Within B3LYP-D4/C-PCM, transition state 1 in the aqueous-phase In–As scission of the InAs model cluster In(OH)2(H2O)-AsH2 by HBr (3 further explicit waters, etchant at 1 mol/L, its parts already together, a path on which the metal first binds the new group; at this point: In-Br forms) is found to have an interatomic distance r(In-As) for the bond to the departing group of 2.584 Å, an absolute value of the imaginary frequency of 49 cm-1, a length of the partially formed In-Br bond of 3.251 Å and a ∠(incoming group···central atom–leaving group) of 84 deg.
Within HSE06, Ti(Si) in 4H-SiC (4H polytype, charge -1, spin 1/2, on the quasi-cubic site of Si, about C1 symmetry, nucleus: Si with 4 C at 1.83 to 1.90 Å, 3.15 Å from the atom with the most spin) (remark: not fully relaxed; sensitive to the k-mesh) is found to have a Voronoi spin population of the atom of 0.009 electrons, an integrated s spin density inside the atomic PAW sphere of 0.002 electrons, a p contribution to the site's PAW-sphere spin magnetisation of 0.003 electrons and a d-orbital spin population in the atom's PAW sphere of 0.001 electrons.